First-principles data

PBEsol+D3(BJ)+SOC gives AlAu2CaS4 (space group I-42m) an electronic density of states near the Fermi level (within about 0.2 eV) of 0.275 states/eV per atom.